First-principles data

## the reaction CHCHCH* → CHCHC* + H* on Rh(211)
harmonic transition-state theory on optB88-vdW//rev-vdW-DF2 results
remark: the same calculation in rev-vdW-DF2 missed its lab check on barriers
log10 of the forward rate constant in s⁻¹ at 200 °C: 11.1
log10 of the forward rate constant in s⁻¹ at 300 °C: 11.5
log10 of the forward rate constant in s⁻¹ at 400 °C: 11.7
log10 kb (s⁻¹ per site, unit coverages) at 300 °C: 6.3

## elementary step cyclo[C(CHCH3)CHCHCHCH]* → cyclo[C(CCH3)CHCHCHCH]* + H* on the Al/Ni-terminated NiAl(110) surface
harmonic transition-state theory on r²SCAN+rVV10//rev-vdW-DF2 results
remark: the same calculation in rev-vdW-DF2 missed its lab check on barriers
log10 of the forward rate constant in s⁻¹ at 200 °C: 2.6
log10 of the forward rate constant in s⁻¹ at 300 °C: 4.5
log10 of the forward rate constant in s⁻¹ at 400 °C: 5.8
log10 kb (s⁻¹ per site, unit coverages) at 300 °C: 7.0
log10 of the reactive sticking probability at 300 °C: -0.4

## the reaction cyclo[CCH(O)CHCHCHCH]* + O* → cyclo[CCH(O)CCHCHCH]* + OH* on Mo(111)
harmonic transition-state theory on rev-vdW-DF2 results
remark: this method missed its lab check on barriers
lg(kf/s⁻¹) at 200 °C, site-normalised, unit coverages: -2.1
lg(kf/s⁻¹) at 300 °C, site-normalised, unit coverages: 0.7
lg(kf/s⁻¹) at 400 °C, site-normalised, unit coverages: 2.6
log10 kb (s⁻¹ per site, unit coverages) at 300 °C: 4.3

## CO* -> C* + O* on Si-terminated NiSi2(111)
harmonic transition-state theory on optB88-vdW//rev-vdW-DF2 results
remark: the same calculation in rev-vdW-DF2 missed its lab check on barriers
log10 of the forward rate constant in s⁻¹ at 200 °C: -3.0
log10 of the forward rate constant in s⁻¹ at 300 °C: -0.4
log10 of the forward rate constant in s⁻¹ at 400 °C: 1.4
log10 kb (s⁻¹ per site, unit coverages) at 300 °C: 4.3
log10 of the reactive sticking probability at 300 °C: -13.8

## IrF5* → IrF4* + F* on Ir(211)
harmonic transition-state theory on RPBE//rev-vdW-DF2 results
log10 of the forward rate constant in s⁻¹ at 200 °C: 11.3
log10 of the forward rate constant in s⁻¹ at 300 °C: 11.6
log10 of the forward rate constant in s⁻¹ at 400 °C: 11.8
log10 kb (s⁻¹ per site, unit coverages) at 300 °C: 0.1

## SiHBr(ads) → SiH(ads) + Br(ads) on Si-terminated C54-phase TiSi2(111)
harmonic transition-state theory on rev-vdW-DF2 results
remark: this method missed its lab check on barriers
log10 of the forward rate constant in s⁻¹ at 200 °C: 7.7
log10 of the forward rate constant in s⁻¹ at 300 °C: 8.6
log10 of the forward rate constant in s⁻¹ at 400 °C: 9.2
log10 kb (s⁻¹ per site, unit coverages) at 300 °C: 8.8

## reaction Al(CH3CH(CH2)CH3)3Cl* → Al(CH3CH(CH2)CH3)2Cl* + CH3CH(CH2)CH3* on Al-terminated γ-TiAl(110)
harmonic transition-state theory on optB88-vdW//rev-vdW-DF2 results
remark: the same calculation in rev-vdW-DF2 missed its lab check on barriers; only an estimate, as no saddle converged
log10 of the forward rate constant in s⁻¹ at 200 °C: 9.2
log10 of the forward rate constant in s⁻¹ at 300 °C: 9.9
log10 of the forward rate constant in s⁻¹ at 400 °C: 10.4
log10 kb (s⁻¹ per site, unit coverages) at 300 °C: 8.1

## fragmentation of a C6 chain adsorbed on Al-terminated RuAl(100) into surface-bound CCCCC and adsorbed atomic carbon, chain-C6: a chain of bare carbon atoms
harmonic transition-state theory on optB88-vdW//rev-vdW-DF2 results
remark: the same calculation in rev-vdW-DF2 missed its lab check on barriers
log10 of the forward rate constant in s⁻¹ at 200 °C: -5.5
log10 of the forward rate constant in s⁻¹ at 300 °C: -2.5
log10 of the forward rate constant in s⁻¹ at 400 °C: -0.3
log10 kb (s⁻¹ per site, unit coverages) at 300 °C: 1.6

## the reaction CHC* → C2* + H* on N/Ti-terminated TiN(100)
harmonic transition-state theory on rev-vdW-DF2 results
remark: this method missed its lab check on barriers
log10 of the forward rate constant in s⁻¹ at 200 °C: -8.5
log10 of the forward rate constant in s⁻¹ at 300 °C: -4.9
log10 of the forward rate constant in s⁻¹ at 400 °C: -2.3
log10 kb (s⁻¹ per site, unit coverages) at 300 °C: 9.0

## formation of HF* and Si* from SiF* and H* on the Si-terminated PtSi (011) facet (axis convention b < a < c)
harmonic transition-state theory on optB88-vdW//rev-vdW-DF2 results
remark: the same calculation in rev-vdW-DF2 missed its lab check on barriers
lg(kf/s⁻¹) at 200 °C, site-normalised, unit coverages: -8.2
lg(kf/s⁻¹) at 300 °C, site-normalised, unit coverages: -4.5
lg(kf/s⁻¹) at 400 °C, site-normalised, unit coverages: -1.9
log10 kb (s⁻¹ per site, unit coverages) at 300 °C: 11.4

## surface reaction CH3O(a) → CH3(a) + O(a) on the N termination of ε-TaN(10-11)
harmonic transition-state theory on r²SCAN+rVV10//rev-vdW-DF2 results
remark: the same calculation in rev-vdW-DF2 missed its lab check on barriers
log10 of the forward rate constant in s⁻¹ at 200 °C: -0.7
log10 of the forward rate constant in s⁻¹ at 300 °C: 1.7
log10 of the forward rate constant in s⁻¹ at 400 °C: 3.4
log10 kb (s⁻¹ per site, unit coverages) at 300 °C: -13.5

## reaction SiO* → O* + Si* on Ru/Si-terminated CsCl-type RuSi(110)
harmonic transition-state theory on RPBE//rev-vdW-DF2 results
remark: a pose that displaces a surface atom is lower
log10 of the forward rate constant in s⁻¹ at 200 °C: -0.6
log10 of the forward rate constant in s⁻¹ at 300 °C: 1.6
log10 of the forward rate constant in s⁻¹ at 400 °C: 3.2

## splitting of chemisorbed AlHI into adsorbed AlH and an iodine adatom on Al-terminated Al3Ti(110)
harmonic transition-state theory on rev-vdW-DF2 results
remark: this method missed its lab check on barriers
log10 of the forward rate constant in s⁻¹ at 200 °C: 11.8
log10 of the forward rate constant in s⁻¹ at 300 °C: 12.0
log10 of the forward rate constant in s⁻¹ at 400 °C: 12.1
log10 kb (s⁻¹ per site, unit coverages) at 300 °C: 12.6

## reaction RuO(dmbd)* → Ru(dmbd)* + O* on Ru(0001), dmbd: 2,3-dimethylbutadiene
harmonic transition-state theory on rev-vdW-DF2 results
remark: this method missed its lab check on barriers
log10 of the forward rate constant in s⁻¹ at 200 °C: 11.1
log10 of the forward rate constant in s⁻¹ at 300 °C: 11.3
log10 of the forward rate constant in s⁻¹ at 400 °C: 11.5
log10 kb (s⁻¹ per site, unit coverages) at 300 °C: 6.2

## dissociation of adsorbed SiF3N(CH3)2 into adsorbed N(CH3)2 and SiF3 on the Si-terminated (112) surface of tetragonal MoSi2
harmonic transition-state theory on optB88-vdW//rev-vdW-DF2 results
remark: the same calculation in rev-vdW-DF2 missed its lab check on barriers
log10 of the forward rate constant in s⁻¹ at 200 °C: 5.0
log10 of the forward rate constant in s⁻¹ at 300 °C: 6.2
log10 of the forward rate constant in s⁻¹ at 400 °C: 7.0
log10 kb (s⁻¹ per site, unit coverages) at 300 °C: -0.9
log10 of the reactive sticking probability at 300 °C: -4.6

## elementary step C5H6* → C5H5* + H* on the Co/Si-terminated (110) surface of CoSi2
harmonic transition-state theory on RPBE//rev-vdW-DF2 results
log10 of the forward rate constant in s⁻¹ at 200 °C: 2.3
log10 of the forward rate constant in s⁻¹ at 300 °C: 4.2
log10 of the forward rate constant in s⁻¹ at 400 °C: 5.4
log10 kb (s⁻¹ per site, unit coverages) at 300 °C: 6.3
log10 of the reactive sticking probability at 300 °C: -11.4